First-principles data

We ran RPBE on MgCdZn3Te5 [R3m] and found that its hole effective mass (harmonic mean over directions) is 0.323 m_e. We ran DFT-PBEsol on Sn$_2$GeSi$_3$N$_8$ [Pm, no. 6] (remark: doubtful) and found that its hole effective mass (harmonic mean over directions) is 1.762 m_e. We ran DFT-PBEsol on a sheet of Sn$_2$SeTe and found that its hole effective mass (harmonic mean over directions) is 0.065 m_e. We ran DFT-PBE on Sn$_3$SSe$_5$ [P3m1, no. 156] (-1.5% [0001] uniaxial strain) and found that its hole effective mass (harmonic mean over directions) is 0.479 m_e. When Al$_2$NP [P-6m2, no. 187] is calculated with PBE+D3(BJ) (remark: doubtful), the hole effective mass (harmonic mean over directions) is 1.208 m_e. When defect chalcopyrite CdAl$_2$S$_4$ [I-4, no. 82] is calculated with SCAN (remark: doubtful), the hole effective mass (harmonic mean over directions) is 1.864 m_e. When HfZrGeSnO8 [I-4] is calculated with DFT-PBEsol (remark: doubtful), the hole effective mass (harmonic mean over directions) is 3.057 m_e. We ran DFT-PBE on WMoTe$_4$ [P-6m2, no. 187] (remark: doubtful) and found that its hole effective mass (harmonic mean over directions) is 0.539 m_e. We ran r2SCAN+rVV10 on trigonal La2BiAl3O9 [P-3m1, no. 164] (remark: doubtful) and found that its hole effective mass (harmonic mean over directions) is 1.329 m_e. When PbGeS$_2$ [Pmc2$_1$, no. 26] (-0.5% [100] uniaxial strain) is calculated with rev-vdW-DF2, the hole effective mass (harmonic mean over directions) is 0.707 m_e, the strain energy is 0.100 meV/atom and the uniaxial stress σ (positive in tension) is -0.250 GPa. When GeZrO4 [P-4m2] is calculated with TPSS (remark: doubtful), the hole effective mass (harmonic mean over directions) is 1.501 m_e. We ran DFT (LDA) on ScInGa$_2$O$_6$ [R3, no. 146] (-1% (0001) biaxial strain) (remark: doubtful) and found that its hole effective mass (harmonic mean over directions) is 2.268 m_e. We ran r2SCAN+SOC on SnWO$_5$ [Pmc2$_1$, no. 26] (+1% [001] uniaxial strain) and found that its hole effective mass (harmonic mean over directions) is 4.899 m_e, its strain energy is 0.168 meV/atom and its uniaxial stress σ (positive in tension) is 0.351 GPa. We ran PBE+D3(BJ) on InGaZnO$_4$ [R3m, no. 160] (+0.5% [11-20] uniaxial strain) and found that its hole effective mass (harmonic mean over directions) is 0.972 m_e, its strain energy is 0.141 meV/atom and its uniaxial stress σ (positive in tension) is 0.735 GPa. We ran rev-vdW-DF2 on MgSn$_3$O$_4$ [P4mm, no. 99] (at 1.5 gigapascals) and found that its hole effective mass (harmonic mean over directions) is 1.080 m_e. When GeSc$_4$Te$_7$ [P-3m1, no. 164] is calculated with rVV10, the hole effective mass (harmonic mean over directions) is 0.402 m_e, the shear modulus (VRH average) is 18.95 GPa, the Young's modulus E in the Hill approximation is 47.69 GPa, the c$_{11}$ is 71.68 GPa and the c$_{12}$ is 19.76 GPa. We ran DFT-PBEsol on Sc$_2$InAlN$_4$ [R3m, no. 160] ((0001) biaxial strain, ε$_∥$ = +1.5%, ε$_⊥$ = 0) and found that its hole effective mass (harmonic mean over directions) is 0.603 m_e, its strain energy is 7.591 meV/atom and its mean biaxial stress (tension positive) is 7.537 GPa. We ran PBE+D3 on MgCl$_2$ [P4$_2$/mnm, no. 136] (-2% (001) biaxial strain) and found that its hole effective mass (harmonic mean over directions) is 1.458 m_e, its strain energy is 3.822 meV/atom and its mean biaxial stress (tension positive) is -1.395 GPa. We ran DFT-PBEsol on NaMnO$_2$ [P2/c, no. 13] (-0.8% (010) biaxial strain) (remark: doubtful) and found that its hole effective mass (harmonic mean over directions) is 0.829 m_e. We ran DFT (LDA) on a sheet of W$_2$Se$_3$Te (both in-plane lattice constants changed by +0.8%) and found that its hole effective mass (harmonic mean over directions) is 0.391 m_e. We ran DFT-PBEsol on Ca3ZnF8 [Cmmm] (remark: doubtful) and found that its hole effective mass (harmonic mean over directions) is 3.863 m_e. When Ca$_2$ZrTiO$_6$ [P4/mmm, no. 123] is calculated with DFT-PBE (remark: doubtful), the hole effective mass (harmonic mean over directions) is 1.316 m_e. We ran PBE+U on GeZr$_2$O$_6$ [C222, no. 21] (remark: doubtful) and found that its hole effective mass (harmonic mean over directions) is 3.140 m_e. We ran DFT-PBE on CdMg$_3$O$_4$ [P3m1, no. 156] and found that its hole effective mass (harmonic mean over directions) is 1.212 m_e. When SnGePbSiO$_8$ [Imm2, no. 44] is calculated with RPBE, the hole effective mass (harmonic mean over directions) is 1.496 m_e. We ran DFT-r2SCAN on a sheet of Ga$_2$SeS (remark: doubtful) and found that its hole effective mass (harmonic mean over directions) is 2.696 m_e. When HfGeO$_4$ [I-4m2, no. 119] is calculated with WC (remark: doubtful), the hole effective mass (harmonic mean over directions) is 4.029 m_e. We ran DFT-r2SCAN on LaFeAl$_2$O$_6$ [I-42m, no. 121] (remark: not the ground state) and found that its hole effective mass (harmonic mean over directions) is 1.017 m_e and its maximum site-projected spin moment is 3.872 μB. We ran DFT-PBEsol on KLaTi$_2$O$_6$ [P4/mmm, no. 123] (constrained to the KLaHf$_2$O$_6$ lattice) (remark: doubtful) and found that its hole effective mass (harmonic mean over directions) is 1.540 m_e. When Cd$_2$ZnTe$_3$ [Cm, no. 8] (+0.5% [001] uniaxial strain) is calculated with mBJ, the hole effective mass (harmonic mean over directions) is 0.321 m_e. When AlIn$_3$O$_6$ [R3, no. 146] is calculated with DFT-PBE (remark: doubtful), the hole effective mass (harmonic mean over directions) is 2.689 m_e. When K$_2$SbNbO$_6$ [Pmm2, no. 25] (-1% (100) biaxial strain) is calculated with RPBE, the hole effective mass (harmonic mean over directions) is 1.226 m_e.